Relaxed structures from a DFT study of interstitial Zr at the 30° Shockley partial in Si (Fd-3m)

They can include metastable forms and reference structures, such as a clean host or a free molecule. Learned potentials proposed many of the starting structures, and made any amorphous part.

The defect in the dipole's cell (Si576Zr, charge +2), relaxed in r2SCAN:
577
Lattice="20.5541 -18.8822 0.9265 19.5229 18.8822 -0.7957 0 0 15.3992" pbc="T T T"
Si 11.994 9.025 -0.318
Si 27.567 9.82 -0.258
Si 16.499 5.885 -0.151
Si 25.38 6.666 -0.164
Si 25.363 9.017 -0.181
Si 14.231 9.812 -0.209
Si 14.256 12.182 -0.196
Si 16.55 3.529 -0.082
Si 23.225 3.529 -0.056
Si 23.17 5.881 -0.118
Si 18.723 6.666 -0.121
Si 18.706 9.022 -0.141
Si 20.929 9.804 -0.133
Si 20.94 12.16 -0.109
Si 23.159 12.946 -0.132
Si 16.5 12.952 -0.125
Si 16.558 15.31 -0.057
Si 23.196 15.302 -0.07
Si 21.017 2.738 -0.04
Si 18.801 16.103 -0.027
Si 12.381 -0.414 0.143
Si 18.914 -0.401 0.084
Si 14.552 0.387 0.071
Si 21.12 0.385 0.069
Si 12.424 -2.781 0.268
Si 25.743 -2.761 0.275
Si 28.087 -6.673 0.413
Si 10.289 -6.037 0.439
Si 10.285 -3.728 0.438
Si 30.323 -5.859 0.517
Si 30.336 -3.473 0.48
Si 8.05 -6.728 0.556
Si 5.879 -2.774 0.67
Si 32.596 -2.707 0.813
Si 5.958 -0.394 0.841
Si 3.795 0.406 0.927
Si 39.548 -0.411 1.048
Si 37.354 0.397 1.092
Si 32.816 -0.356 1.23
Si 4.069 2.76 1.158
Si 6.337 3.524 1.242
Si 6.38 5.888 1.32
Si 33.118 3.614 1.436
Si 33.14 5.952 1.487
Si 8.628 6.64 1.52
Si 10.878 9.829 1.582
Si 9.187 -0.627 1.718
Si 10.952 2.69 1.682
Si 30.91 2.899 1.715
Si 13.137 5.876 1.682
Si 28.673 6.772 1.667
Si 15.358 9.027 1.728
Si 28.678 9.097 1.661
Si 13.176 3.513 1.765
Si 26.524 3.56 1.833
Si 19.84 5.88 1.814
Si 26.492 5.911 1.762
Si 15.368 6.665 1.757
Si 22.056 6.665 1.807
Si 22.036 9.017 1.79
Si 17.59 9.805 1.78
Si 24.252 9.798 1.755
Si 24.254 12.147 1.776
Si 17.611 12.164 1.802
Si 19.839 12.948 1.824
Si 17.679 2.743 1.867
Si 24.333 2.747 1.879
Si 19.895 3.526 1.875
Si 19.893 15.305 1.889
Si 22.118 16.102 1.878
Si 15.597 -0.401 2.044
Si 22.24 -0.408 2.002
Si 28.825 -0.387 1.995
Si 11.248 0.365 2.04
Si 17.802 0.391 2.007
Si 24.429 0.393 1.988
Si 17.972 -16.121 2.094
Si 20.198 -15.323 2.074
Si 20.172 -3.542 2.12
Si 15.727 -2.754 2.132
Si 22.387 -2.759 2.13
Si 20.245 -12.966 2.15
Si 15.828 -12.154 2.206
Si 22.474 -12.184 2.168
Si 15.825 -9.806 2.233
Si 22.487 -9.825 2.199
Si 18.041 -9.027 2.195
Si 24.72 -9.049 2.248
Si 18.015 -6.675 2.184
Si 24.706 -6.687 2.229
Si 13.573 -5.901 2.247
Si 20.231 -5.895 2.175
Si 13.528 -3.55 2.196
Si 26.896 -3.539 2.235
Si 26.937 -5.902 2.308
Si 9.171 -2.886 2.329
Si 29.12 -2.717 2.319
Si 30.888 0.622 2.258
Si 29.202 -9.86 2.406
Si 11.387 -9.052 2.36
Si 11.377 -6.717 2.378
Si 31.456 -6.672 2.469
Si 6.941 -5.956 2.501
Si 6.961 -3.618 2.545
Si 33.702 -5.908 2.648
Si 33.751 -3.542 2.713
Si 7.255 0.36 2.697
Si 36.019 -2.778 2.803
Si 2.733 -0.412 2.843
Si 0.549 0.396 2.883
Si 36.303 -0.425 3.013
Si 34.14 0.381 3.071
Si 7.479 2.7 3.152
Si 34.208 2.758 3.299
Si 32.03 6.724 3.429
Si 9.749 3.427 3.538
Si 9.754 5.818 3.479
Si 11.996 9.021 3.534
Si 29.789 3.73 3.598
Si 29.79 6.039 3.57
Si 11.989 6.641 3.58
Si 14.234 9.803 3.642
Si 27.568 9.841 3.605
Si 14.32 2.735 3.732
Si 27.654 2.77 3.74
Si 16.494 5.884 3.702
Si 23.171 5.888 3.736
Si 18.721 6.665 3.732
Si 25.378 6.685 3.69
Si 18.706 9.022 3.711
Si 25.362 9.034 3.676
Si 20.93 9.806 3.719
Si 14.262 12.169 3.655
Si 20.945 12.163 3.741
Si 16.502 12.944 3.729
Si 23.168 12.947 3.718
Si 21.016 2.741 3.813
Si 16.546 3.526 3.772
Si 23.219 3.536 3.795
Si 16.563 15.301 3.796
Si 23.216 15.305 3.779
Si 18.8 16.099 3.827
Si 18.94 -0.399 3.93
Si 25.516 -0.406 3.933
Si 21.136 0.389 3.917
Si 27.686 0.402 3.874
Si 21.288 -16.12 3.987
Si 16.89 -15.313 4.039
Si 23.527 -15.325 4.017
Si 19.053 -2.752 4.034
Si 14.442 0.386 3.953
Si 16.924 -12.958 4.11
Si 23.581 -12.967 4.095
Si 19.143 -12.174 4.084
Si 19.148 -9.818 4.116
Si 21.372 -9.038 4.121
Si 21.349 -6.682 4.108
Si 16.904 -5.893 4.109
Si 23.574 -5.905 4.137
Si 16.846 -3.541 4.057
Si 23.518 -3.55 4.074
Si 12.417 -2.773 4.127
Si 25.736 -2.754 4.117
Si 12.229 -0.428 4.05
Si 25.822 -12.194 4.162
Si 25.845 -9.827 4.185
Si 14.717 -9.026 4.167
Si 14.694 -6.678 4.16
Si 12.512 -9.827 4.25
Si 28.085 -9.049 4.302
Si 28.093 -6.67 4.256
Si 10.244 -5.907 4.299
Si 10.226 -3.549 4.303
Si 30.349 -3.464 4.294
Si 8.04 -6.703 4.418
Si 30.331 -5.852 4.352
Si 5.919 -2.798 4.516
Si 32.637 -2.746 4.634
Si 6.131 -0.435 4.637
Si 3.922 0.386 4.742
Si 30.941 0.616 4.73
Si 39.54 -0.416 4.925
Si 33.003 -0.413 4.954
Si 37.366 0.395 4.965
Si 4.086 2.75 5.001
Si 6.348 3.513 5.077
Si 33.142 3.616 5.246
Si 6.387 5.881 5.161
Si 33.149 5.953 5.322
Si 30.945 2.866 5.407
Si 8.633 6.638 5.366
Si 10.876 9.832 5.43
Si 10.924 2.677 5.548
Si 13.128 5.866 5.537
Si 28.683 6.749 5.514
Si 28.684 9.079 5.513
Si 13.16 3.498 5.62
Si 26.496 5.906 5.606
Si 15.361 6.66 5.611
Si 15.355 9.023 5.584
Si 22.035 9.017 5.643
Si 17.589 9.803 5.633
Si 24.249 9.799 5.611
Si 24.248 12.147 5.636
Si 28.993 -0.366 5.702
Si 17.683 2.744 5.718
Si 24.336 2.745 5.723
Si 19.899 3.528 5.728
Si 26.529 3.553 5.651
Si 19.841 5.882 5.666
Si 22.057 6.666 5.66
Si 17.611 12.162 5.656
Si 19.841 12.949 5.675
Si 19.896 15.306 5.74
Si 22.124 16.104 5.723
Si 17.824 0.393 5.837
Si 24.422 0.392 5.84
Si 17.979 -16.12 5.938
Si 20.2 -15.318 5.926
Si 15.63 -0.402 5.855
Si 22.232 -0.408 5.864
Si 20.245 -12.962 6
Si 15.835 -12.152 6.048
Si 22.473 -12.177 6.02
Si 22.49 -9.818 6.049
Si 18.043 -9.026 6.045
Si 18.014 -6.675 6.036
Si 20.231 -5.895 6.026
Si 13.534 -3.555 6.045
Si 20.171 -3.542 5.971
Si 15.731 -2.755 5.974
Si 22.385 -2.76 5.978
Si 11.092 0.346 5.99
Si 15.827 -9.804 6.081
Si 24.724 -9.041 6.098
Si 24.715 -6.678 6.075
Si 13.578 -5.906 6.089
Si 26.949 -5.889 6.15
Si 26.916 -3.522 6.068
Si 29.151 -2.699 6.136
Si 11.388 -9.06 6.177
Si 11.38 -6.725 6.176
Si 29.203 -9.862 6.252
Si 31.452 -6.668 6.313
Si 9.144 -2.874 6.31
Si 6.934 -5.957 6.37
Si 6.943 -3.62 6.433
Si 33.703 -5.924 6.498
Si 33.759 -3.565 6.556
Si 36.017 -2.781 6.653
Si 2.777 -0.409 6.657
Si 0.583 0.394 6.717
Si 7.092 0.39 6.651
Si 36.263 -0.422 6.865
Si 34.097 0.411 6.878
Si 9.143 -0.622 6.964
Si 7.45 2.72 7.022
Si 34.207 2.769 7.123
Si 9.747 5.825 7.334
Si 32.035 6.728 7.263
Si 9.734 3.438 7.395
Si 29.824 3.598 7.377
Si 29.828 5.943 7.385
Si 11.984 6.646 7.432
Si 11.993 9.026 7.384
Si 25.382 6.67 7.537
Si 25.363 9.02 7.527
Si 14.232 9.808 7.497
Si 27.57 9.815 7.454
Si 14.258 12.177 7.515
Si 27.811 0.419 7.607
Si 14.33 2.734 7.579
Si 27.658 2.768 7.563
Si 16.548 3.531 7.621
Si 23.231 3.53 7.644
Si 16.497 5.887 7.553
Si 23.172 5.882 7.587
Si 18.722 6.667 7.583
Si 18.705 9.023 7.564
Si 20.927 9.806 7.571
Si 20.938 12.162 7.595
Si 23.157 12.948 7.572
Si 16.5 12.95 7.582
Si 23.194 15.304 7.635
Si 25.612 -0.408 7.728
Si 21.022 2.738 7.667
Si 16.559 15.31 7.652
Si 18.801 16.104 7.679
Si 21.292 -16.12 7.836
Si 12.379 -0.413 7.845
Si 18.916 -0.401 7.792
Si 14.55 0.387 7.774
Si 21.123 0.385 7.774
Si 16.894 -15.314 7.882
Si 23.532 -15.329 7.861
Si 23.584 -12.969 7.939
Si 19.143 -12.173 7.934
Si 16.84 -3.538 7.909
Si 23.527 -3.545 7.917
Si 19.049 -2.753 7.884
Si 16.923 -12.958 7.955
Si 25.826 -12.2 8.007
Si 19.15 -9.817 7.965
Si 25.846 -9.831 8.032
Si 14.713 -9.029 8.015
Si 21.374 -9.036 7.971
Si 14.685 -6.68 8.011
Si 21.354 -6.68 7.955
Si 16.896 -5.892 7.96
Si 23.581 -5.902 7.983
Si 12.423 -2.78 7.969
Si 25.752 -2.756 7.952
Si 12.499 -9.81 8.095
Si 28.086 -9.052 8.15
Si 28.091 -6.671 8.101
Si 10.289 -6.035 8.14
Si 10.284 -3.727 8.14
Si 30.34 -3.461 8.127
Si 30.328 -5.853 8.201
Si 8.051 -6.731 8.269
Si 5.876 -2.772 8.375
Si 32.631 -2.783 8.475
Si 5.954 -0.393 8.549
Si 3.791 0.407 8.637
Si 33.031 -0.459 8.752
Si 39.546 -0.41 8.768
Si 37.35 0.395 8.814
Si 4.067 2.76 8.861
Si 6.335 3.525 8.944
Si 6.378 5.889 9.02
Si 33.16 3.604 9.087
Si 31.023 0.507 9.249
Si 33.147 5.946 9.155
Si 8.627 6.642 9.22
Si 30.963 2.842 9.258
Si 28.705 6.697 9.327
Si 10.874 9.836 9.282
Si 9.187 -0.626 9.419
Si 10.951 2.691 9.382
Si 13.135 5.877 9.383
Si 15.356 9.029 9.436
Si 28.698 9.048 9.357
Si 28.867 -0.445 9.541
Si 13.174 3.514 9.465
Si 26.563 3.543 9.498
Si 19.84 5.88 9.516
Si 26.505 5.898 9.457
Si 15.365 6.667 9.461
Si 22.056 6.664 9.509
Si 22.036 9.016 9.492
Si 17.587 9.807 9.484
Si 24.251 9.798 9.457
Si 24.254 12.148 9.479
Si 17.606 12.166 9.509
Si 19.835 12.951 9.528
Si 24.486 0.391 9.642
Si 17.678 2.741 9.568
Si 24.357 2.744 9.576
Si 19.895 3.526 9.576
Si 19.887 15.307 9.596
Si 22.113 16.104 9.582
Si 15.595 -0.403 9.746
Si 22.274 -0.409 9.695
Si 11.247 0.365 9.741
Si 17.8 0.389 9.71
Si 17.966 -16.119 9.79
Si 20.194 -15.323 9.777
Si 20.243 -12.966 9.85
Si 20.176 -3.54 9.817
Si 15.726 -2.756 9.832
Si 22.396 -2.761 9.823
Si 15.835 -12.157 9.897
Si 22.473 -12.184 9.868
Si 15.826 -9.808 9.927
Si 22.488 -9.824 9.898
Si 18.043 -9.028 9.893
Si 24.721 -9.049 9.946
Si 18.017 -6.675 9.882
Si 24.707 -6.687 9.923
Si 13.573 -5.907 9.945
Si 20.235 -5.894 9.872
Si 13.527 -3.554 9.896
Si 26.898 -3.545 9.913
Si 26.942 -5.909 10.001
Si 9.17 -2.885 10.031
Si 29.136 -2.753 10
Si 29.201 -9.858 10.105
Si 11.393 -9.064 10.051
Si 11.377 -6.725 10.075
Si 31.448 -6.662 10.168
Si 6.941 -5.955 10.205
Si 6.961 -3.617 10.248
Si 33.695 -5.905 10.359
Si 33.739 -3.537 10.43
Si 7.257 0.363 10.398
Si 36.005 -2.767 10.507
Si 2.723 -0.411 10.555
Si 0.534 0.396 10.601
Si 36.227 -0.405 10.727
Si 34.035 0.421 10.745
Si 7.48 2.702 10.852
Si 34.183 2.781 10.997
Si 32.069 6.711 11.118
Si 9.749 3.429 11.239
Si 9.754 5.82 11.179
Si 11.992 9.026 11.234
Si 29.859 3.692 11.277
Si 29.829 6.033 11.274
Si 11.988 6.645 11.28
Si 14.228 9.813 11.348
Si 27.578 9.815 11.292
Si 14.318 2.733 11.431
Si 27.655 2.754 11.439
Si 16.493 5.882 11.402
Si 23.177 5.882 11.431
Si 18.718 6.664 11.431
Si 25.387 6.673 11.384
Si 18.705 9.021 11.411
Si 25.367 9.024 11.372
Si 20.928 9.806 11.418
Si 14.251 12.183 11.369
Si 20.944 12.163 11.441
Si 23.166 12.949 11.418
Si 16.493 12.954 11.432
Si 27.678 0.332 11.546
Zr 30.127 1.117 11.542
Si 21.023 2.739 11.509
Si 16.543 3.524 11.471
Si 23.231 3.528 11.489
Si 16.545 15.314 11.505
Si 23.216 15.306 11.478
Si 18.786 16.103 11.531
Si 25.488 -0.457 11.631
Si 18.951 -0.401 11.625
Si 21.155 0.386 11.607
Si 21.28 -16.119 11.692
Si 16.882 -15.313 11.742
Si 23.522 -15.326 11.72
Si 19.056 -2.755 11.732
Si 12.227 -0.431 11.749
Si 14.439 0.384 11.652
Si 16.918 -12.957 11.81
Si 23.578 -12.967 11.796
Si 19.141 -12.175 11.784
Si 19.147 -9.818 11.815
Si 21.372 -9.039 11.82
Si 21.349 -6.682 11.807
Si 16.904 -5.896 11.808
Si 23.579 -5.911 11.836
Si 23.516 -3.554 11.772
Si 16.847 -3.544 11.756
Si 12.417 -2.777 11.826
Si 25.753 -2.795 11.818
Si 25.82 -12.195 11.862
Si 12.511 -9.832 11.946
Si 25.843 -9.828 11.886
Si 14.721 -9.034 11.866
Si 14.693 -6.683 11.858
Si 28.082 -9.052 12.003
Si 28.085 -6.672 11.958
Si 10.246 -5.915 11.996
Si 10.226 -3.554 12.002
Si 30.329 -3.465 12.006
Si 8.046 -6.721 12.111
Si 30.319 -5.855 12.057
Si 5.919 -2.794 12.215
Si 32.588 -2.716 12.338
Si 6.135 -0.433 12.336
Si 3.927 0.388 12.44
Si 39.489 -0.412 12.634
Si 32.78 -0.346 12.598
Si 37.296 0.399 12.689
Si 4.087 2.751 12.7
Si 6.349 3.515 12.777
Si 6.387 5.883 12.861
Si 33.168 3.647 12.978
Si 33.151 5.981 13.044
Si 8.633 6.64 13.066
Si 10.875 9.837 13.131
Si 10.924 2.677 13.246
Si 13.127 5.866 13.235
Si 28.691 6.717 13.23
Si 28.692 9.061 13.202
Si 13.159 3.498 13.318
Si 26.498 5.891 13.301
Si 15.36 6.659 13.309
Si 15.354 9.022 13.281
Si 22.036 9.015 13.338
Si 17.587 9.804 13.33
Si 24.25 9.796 13.305
Si 24.25 12.144 13.33
Si 17.683 2.742 13.412
Si 24.341 2.742 13.42
Si 30.981 2.952 13.374
Si 19.898 3.526 13.422
Si 26.547 3.532 13.376
Si 19.842 5.879 13.361
Si 22.058 6.663 13.354
Si 17.61 12.164 13.352
Si 19.839 12.95 13.372
Si 19.894 15.307 13.436
Si 22.122 16.104 13.42
Si 15.631 -0.404 13.55
Si 17.826 0.39 13.529
Si 17.956 -16.118 13.648
Si 20.185 -15.32 13.629
Si 22.241 -0.412 13.556
Si 24.442 0.392 13.56
Si 20.238 -12.964 13.702
Si 22.468 -12.179 13.72
Si 22.487 -9.82 13.75
Si 18.045 -9.025 13.746
Si 18.015 -6.673 13.736
Si 20.233 -5.895 13.726
Si 13.534 -3.558 13.743
Si 20.172 -3.541 13.67
Si 15.732 -2.757 13.673
Si 22.39 -2.763 13.68
Si 28.951 -0.382 13.654
Si 11.093 0.345 13.689
Si 15.842 -12.146 13.756
Si 15.828 -9.799 13.785
Si 24.722 -9.043 13.799
Si 24.711 -6.68 13.78
Si 13.578 -5.91 13.788
Si 26.911 -3.527 13.791
Si 11.393 -9.069 13.878
Si 11.38 -6.731 13.874
Si 26.947 -5.896 13.858
Si 29.159 -2.733 13.888
Si 29.202 -9.86 13.954
Si 31.444 -6.661 14.021
Si 9.145 -2.876 14.007
Si 31.062 0.632 13.957
Si 6.936 -5.96 14.058
Si 6.945 -3.623 14.126
Si 33.685 -5.884 14.204
Si 33.72 -3.506 14.28
Si 2.775 -0.408 14.347
Si 7.098 0.391 14.347
Si 35.991 -2.763 14.359
Si 0.579 0.395 14.404
Si 36.154 -0.399 14.589
Si 9.146 -0.624 14.661
Si 33.924 0.408 14.658
Si 7.453 2.72 14.721
Si 34.17 2.771 14.877
Si 9.748 5.825 15.033
Si 32.031 6.74 14.993
Si 9.736 3.438 15.094
Si 11.986 6.645 15.13
Si 29.784 3.682 15.239
Si 29.806 6.008 15.153
Si 14.331 2.733 15.276
Si 27.637 2.774 15.314
Si 21.291 -16.12 15.532
Si 25.552 -0.414 15.491
Si 27.726 0.424 15.463
Si 16.874 -15.322 15.598
Si 23.532 -15.329 15.558
Si 23.583 -12.97 15.638
Si 19.137 -12.178 15.637
Si 16.841 -3.537 15.608
Si 23.52 -3.55 15.625
Si 19.049 -2.753 15.584
Si 16.914 -12.963 15.667
Si 25.825 -12.201 15.706
Si 19.146 -9.821 15.667
Si 25.845 -9.833 15.734
Si 14.714 -9.025 15.721
Si 21.371 -9.04 15.672
Si 14.685 -6.677 15.713
Si 21.35 -6.683 15.658
Si 16.897 -5.89 15.66
Si 23.576 -5.906 15.688
Si 12.498 -9.801 15.806
Si 28.083 -9.053 15.852
